Calculated properties

## Cl-doped amorphous In-Zn-O (one Cl_O, In:Zn = 2:1), 4-fold O site, pre-defect distances 1.96/2.04 Å to Zn and 2.13/2.20 Å to In
HISS results
remark: a learned potential made the glass; not checked against measurements; one site in one model
energy of reaction of ½Cl<sub>2</sub> with the oxygen vacancy of charge 0 to give a filled site of charge +1 (Fermi level at the bottom of the conduction band, negative if energetically favourable): -2.04 eV
energy of reaction of ½Cl<sub>2</sub> with the oxygen vacancy of charge +2 to give a filled site of charge +1 (Fermi level at the bottom of the conduction band, negative if energetically favourable): -2.08 eV

## Cl on O's site in amorphous In-Ga-Zn oxide (In:Ga:Zn = 10:1:1), at an O site originally bonded to Ga at 1.86 Å, Ga at 1.87 Å, Zn at 1.97 Å
hybrid DFT (HSE06) results
remark: a learned potential made the glass; not checked against measurements; one site in one model
energy of reaction of ½Cl<sub>2</sub> with the oxygen vacancy of charge +2 to give a filled site of charge +1 (Fermi level at the bottom of the conduction band, negative if energetically favourable): -1.36 eV

## F on O's site in amorphous In-Ga oxide (In:Ga = 1:5), at an O site originally bonded to Ga at 1.84 Å, Ga at 1.90 Å, Ga at 1.98 Å
HISS results
remark: a learned potential made the glass; not checked against measurements; one site in one model
energy of reaction of ½F<sub>2</sub> with the oxygen vacancy of charge +2 to give a filled site of charge +1 (Fermi level at the bottom of the conduction band, negative if energetically favourable): -4.32 eV

## N on O's site in amorphous In-Ga-Zn oxide (In:Ga:Zn = 1:1:2), mean over sites
HSE06 (relaxed in HSE06) results
remark: a learned potential made the glass; not checked against measurements, and a related check on crystals missed
energy of reaction of ½N<sub>2</sub> with the oxygen vacancy of charge +2 to give a filled site of charge -1 (Fermi level at the bottom of the conduction band, negative if energetically favourable): -0.26 eV